First-principles data

We ran r2SCAN+rVV10 on Np2ZrS6 (space group #12) and found that its mh at 3° to the (001) plane normal is 1.7 m_0, its hole effective mass along the b axis is 3.5 m_0 and its hole effective mass at 3° from the a axis is 12 m_0.